DFT results

Compound  System  Functional  Remark  Initial-state contribution to the In 1s binding energy shift from the average over In atoms in the defect-free film [eV]  Initial-state contribution to the In 1s binding energy shift, referenced to the same atom with no defect present [eV]
amorphous indium zinc oxide with an atomic In:Zn ratio of 5:1  In atom (bonded to 5 O; 3.04 Å from the defect) at interstitial H (charge +1; as a hydroxyl; nearest metals In at 2.6 Å, In at 2.7 Å, In at 2.8 Å, In at 2.9 Å and In at 3.0 Å)  r2SCAN  not checked against measurements; a learned potential made the glass; without the cell's charged background, about 0.2 eV higher per unit of positive charge; with the core hole its sign may differ  -0.15  0.18
amorphous indium gallium oxide with an atomic In:Ga ratio of 1:2  In atom (bonded to 5 O; 3.28 Å from the defect) at an O vacancy holding two H (charge +2; as one H on metal and a hydroxyl; the missing O was bonded to 2 Ga; nearest metals Ga at 1.8 Å, Ga at 2.0 Å, Ga at 2.7 Å, In at 3.3 Å and In at 3.5 Å)  r2SCAN  not checked against measurements; a learned potential made the glass; without the cell's charged background, about 0.2 eV higher per unit of positive charge; with the core hole its sign may differ  0.37  -0.04
a-In₂O₃  In atom (bonded to 6 O; 2.52 Å from the defect) at an O vacancy holding one H (charge +1; as H on metal; the missing O was bonded to 4 In; nearest metals In at 2.3 Å, In at 2.4 Å, In at 2.5 Å, In at 2.5 Å and In at 3.0 Å)  r2SCAN  not checked against measurements; a learned potential made the glass; without the cell's charged background, about 0.2 eV higher per unit of positive charge; with the core hole its sign may differ  0.22  0.10
amorphous indium gallium oxide with an atomic In:Ga ratio of 2:1  In atom (bonded to 6 O; 2.71 Å from the defect) at interstitial H (charge -1; as a hydroxyl; nearest metals In at 2.5 Å, In at 2.7 Å, In at 2.7 Å, In at 2.7 Å and In at 2.8 Å)  r2SCAN  not checked against measurements; a learned potential made the glass; metals trap two of the electrons, and in HSE06 such forms are almost never as stable as charge +1; includes a lasting rearrangement of the glass; without the cell's charged background, about 0.2 eV higher per unit of positive charge; with the core hole its sign may differ  -0.03  -0.07
a-InGaZnO (In:Ga:Zn = 3:2:1)  In atom (bonded to 6 O; to 5 O without the defect; 2.69 Å from the defect) at interstitial H (charge +1; as a hydroxyl; nearest metals Ga at 2.4 Å, Zn at 2.7 Å, In at 2.7 Å, Ga at 2.8 Å and In at 3.2 Å)  r2SCAN  not checked against measurements; a learned potential made the glass; without the cell's charged background, about 0.2 eV higher per unit of positive charge; with the core hole its sign may differ  0.16  0.17
amorphous indium zinc oxide with an atomic In:Zn ratio of 1:1  In atom (bonded to 6 O; 3.49 Å from the defect) at an O vacancy with one H 2.0 Å away (charge -1; as H on metal; the missing O was bonded to 3 In and 1 Zn; the metals nearest to the vacant site are Zn at 1.5 Å, In at 2.0 Å, In at 2.3 Å, In at 2.8 Å and In at 3.0 Å)  r2SCAN  not checked against measurements; a learned potential made the glass; it may ionize in a larger cell; metals trap two of the electrons, and in HSE06 such forms are almost never as stable as charge +1; without the cell's charged background, about 0.2 eV higher per unit of positive charge; with the core hole its sign may differ  0.07  -0.14
amorphous indium gallium oxide with an atomic In:Ga ratio of 1:1  In atom (bonded to 5 O; to 6 O without the defect; 2.59 Å from the defect) at an O vacancy (charge 0; the missing O was bonded to 3 In and 1 Ga; nearest metals Ga at 1.6 Å, In at 2.1 Å, In at 2.6 Å, In at 2.6 Å and Ga at 3.6 Å)  r2SCAN  not checked against measurements; a learned potential made the glass; with the core hole its sign may differ  0.49  0.26